First-principles data

1. gas-phase dissociative electron attachment e⁻ + InMe3(SMe2) → InMe2(SMe2)⁻ (as loosely held pieces) + CH3: CCSD(T)//ωB97X-D3(BJ) (remark: not checked against measurements) thermodynamic threshold (T = 0 K) 1.70 eV
2. gas-phase reaction WEtCl5 → WCl5 + Et: a collision-limit estimate on ωB97M(2)//PBE0-D3(BJ) (remark: not checked against measurements; spin-orbit coupling is treated only roughly) upper bound on log10(k∞/s⁻¹) at 400 °C 11.9
3. Ge at the Ru(0001)/TiN(111) coincidence interface with Ti-terminated TiN, one solute atom per 1.01 nm², matched at 16:13 surface cells, rotated by 13.9°, TiN strained by 0.3% and 0.3%: DFT-PBEsol (remark: not checked against measurements; an idealized interface, with no sites tried inside the TiN) segregation energy at the most stable site, relative to a substitutional site in bulk Ru (negative = favorable segregation) -0.72 eV
4. B_Si–H near the SiO2-on-Si(001) interface, model 3, 7.7 Å into the Si from interface 1: TASK (remark: one site in one model; one charge is only metastable; the passivant doesn't stay bonded at the defect; its depth differs with its charge; the same calculation in HSE06 missed its lab check) defect level (-1/-2) above EV of silicon 1.47 eV
5. reaction Rh(cod)(Cp)* + O* → Rh(cyclo[CH2CH2CHCHCH2CHCHCH])(Cp)* + OH* on Rh(211) precovered with 7.9 O per nm², 1.78 nm² cell, cod: 1,5-cyclooctadiene: harmonic transition-state theory on RPBE//rev-vdW-DF2 (remark: the surface itself rearranges; the layer rearranges into a higher form than its reference, and a lower one may exist; an adsorbate's ring lies on the surface, and has nearly left its metal; the barrier may be too high, as the path starts above the reactants' lowest state; may be too fast, as any rise to the separated fragments isn't counted) 200 °C forward rate constant per site at unit coverages, log10(k/s⁻¹) 13.0, 300 °C forward rate constant per site at unit coverages, log10(k/s⁻¹) 13.1, 400 °C forward rate constant per site at unit coverages, log10(k/s⁻¹) 13.1
6. magnesia, nearest-neighbor Ga_Mg–Ga_Mg pair, in its lowest form at each charge: DFT-HSE06 (remark: the pair may not be bound; not checked against measurements) (0/2-) thermodynamic transition level above the valence band edge 5.95 eV, linear pressure coefficient of ε(0/-2) − E_VBM 54 meV/GPa, d(EC − ET)/dp, 0/-2 level 10 meV/GPa
7. 4H-SiC in P63mc, O on C's site next to interstitial H, on the quasi-cubic site of C, net spin 0 μB at charge +1 and 1 μB at charge 0, in a metastable form at charge +1: HISS (remark: such values missed their lab check) FWHM at 0 K of the luminescence from hole capture by a centre of charge 0 0.41 eV
8. a shorted capacitor of polar (Pca21) Hf0.5Zr0.5O2 (001) between Si-ended CoSi2(001) electrodes, 8 cation planes thick, ordered alloy, fluorite-type CoSi2 strained to fit the film, abrupt single-domain model, polarization counted from cubic fluorite, with 1/2 O added for each outermost cation at its top interface, polarized toward the top interface, planes counted from the interface that the polarization points away from: r²SCAN+rVV10 (remark: not checked against measurements; the electrode is strained by up to 5.1%) DOS at the Fermi level in cation layer 1 0.064 per eV per cation, DOS at the Fermi level in cation layer 2 0.0066 per eV per cation, DOS at the Fermi level in cation layer 3 0.00026 per eV per cation, DOS at the Fermi level in cation layer 4 2.1e-05 per eV per cation, DOS at the Fermi level in cation layer 5 3.1e-05 per eV per cation, DOS at the Fermi level in cation layer 6 0.00036 per eV per cation
9. the aqueous cleavage of the Ge-Si bond of Ge(OH)3-SiH3 (a cluster model of SiGe) by HF with H3O⁺, 3 further explicit waters, etchant at 1 mol/L, its parts already together, associative path: r²SCAN-D4/SMD//B3LYP-D4 (remark: this method missed its lab check; ωB97M-V's barriers for Ge and SiGe are far above those from measured etch rates) largest free energy barrier at 25 °C measured from the reactants or any preceding on- or off-pathway minimum 186.0 kJ mol⁻¹, log10 of the per-bond transition state theory rate in s⁻¹ at 25 °C with 1 M preformed etchant complex -19.8
10. beta-trisilicon tetranitride, nearest-neighbor Ti_Si–V_N pair, on the N site with 3 Si neighbours at a mean 1.73 Å, net spin 0 μB at charge +3 and 1 μB at charge +2, in a metastable form at charge +2: DFT-HSE06 (remark: it has rearranged away from the named sites; one charge is never the lowest (negative U)) (3+/2+) thermodynamic transition level above the valence band edge 1.32 eV, (3+/2+) thermodynamic transition level below the conduction band edge 4.45 eV
11. zinc-blende SiGe, Fe_Si, an ordered alloy, charge -1, spin 5/2, about Td symmetry, nucleus: Fe with 4 Ge at 2.43 Å, part of the defect and with the most spin: r²SCAN on HSE06 geometries (remark: the ground state is unsure) Voronoi spin population of the atom 3.716 electrons
12. Al2O3 film on the Al0.25Ga0.75N(0001) substrate, Al atom (bonded to 4 O at 1.75 to 1.84 Å; 2.2 Å from the defect's centre; 4.1 Å into the amorphous Al2O3 from the interface at the Ga face (0001) of Al0.25Ga0.75N) at an O vacancy (charge +2; 3.6 Å into the amorphous Al2O3 from the interface at the Ga face (0001) of Al0.25Ga0.75N) in a stack: PBEsol ΔSCF on HSE06 geometries (remark: atoms' shifts narrowly missed their lab check; one small model of the interface; the glass has partly ordered; includes a wider rearrangement of the stack; the frozen core made Al's shifts 12% off in test molecules; includes this model's interface dipole) Al 2p binding energy minus its average over interior sites of the Al0.25Ga0.75N without the defect 2.44 eV, initial-state contribution to the Al 2p core-level shift relative to the mean line position inside defect-free Al0.25Ga0.75N 1.77 eV, Al 2p core-level shift due to final-state screening, measured from the interior average of the Al0.25Ga0.75N with the defect absent 0.67 eV